Simulation summary

[rev-vdW-DF2] H6PtSr2(110) in Cmce, slab thickness = 7.7 Å: electron affinity (EA) = 2.16 eV
[PBEsol] La4PdAg3 in P4/mmm: density of electronic states g(E) within roughly 0.2 eV on either side of the Fermi level = 1.122 states/eV per atom, isotropic shear modulus μ (Hill approximation) = 13.55 GPa, E_VRH = 37.87 GPa, elastic stiffness c11 = 72.86 GPa, elastic stiffness c12 = 57.22 GPa, elastic stiffness c13 = 55.32 GPa